Computed values

With Boltzmann equation in r2SCAN, we obtain for BGaGe₂O₁₂Si₂Tl₂ [I4̄, #82] (temperature: 100) an average lattice thermal conductivity at 100 K from the Boltzmann transport equation with r2SCAN of 0.97 W m⁻¹ K⁻¹, a lattice thermal conductivity along the least conductive direction at 100 K (BTE, r2SCAN) of 0.88 W m⁻¹ K⁻¹, a κL,max/κL,min at 100 K (r2SCAN, BTE) of 1.16, a r2SCAN Boltzmann-equation mean phonon linewidth relative to frequency at 100 K of 1.52 % and an off-diagonal fraction κOD/κL at 100 K (BTE, r2SCAN) of 28.63 %.